Calculated properties

Cd3SbTeSe3I [#186]; r2SCAN+D4; E_f: -0.55 eV per atom
manganese arsenide (MnAs) [#194]; r²SCAN; E_f: -0.42 eV per atom [experiment: MnAs (NiAs type, P63/mmc): formation enthalpy -57.7 kJ/mol (298 K)]
LuRu2B2 [Fddd]; r²SCAN; E_f: -0.58 eV per atom
CsNi2Te2 [#139]; r²SCAN; E_f: -0.46 eV per atom
Cr2TaO6 [Pbcn]; r2SCAN+U+rVV10; E_f: -2.57 eV per atom
RbZnSb [#194]; r2SCAN+rVV10; E_f: -0.49 eV per atom
La2CH2 [Pnma]; r2SCAN+rVV10; E_f: -0.30 eV per atom
Mg2Mn3Si5N10 [#8]; r²SCAN; E_f: -1.12 eV per atom